DFT results

Calculations on the reaction O-H* + RuCpEt(CO)2 → O-RuEt(CO)2* + CpH (RuCpEt(CO)2 = dicarbonyl(cyclopentadienyl)(ethyl)ruthenium) at a full inhibitor layer of bis(dimethylamino)dimethylsilane (bound by SiMe2(NMe2)2 + H* → SiC4H12N* + C2H7N; 0.7 per nm²) on methylated amorphous SiO2 with 2.8 Si-CH3/nm² and 1.4 OH/nm² (model of SiOCH) (cell footprint 1.45 nm², gas pressure set to 10 Pa) with transition-state theory on r2SCAN+rVV10 (remark: not checked against measurements; one patch of a glass that a learned potential made; the slab may have a lower form; with estimated vibrations) yield a log10 of the rate constant of desorption of the gaseous product in s⁻¹ (250 °C) of 9.6 and a log10 of the reaction probability per collision (250 °C) of -17.8.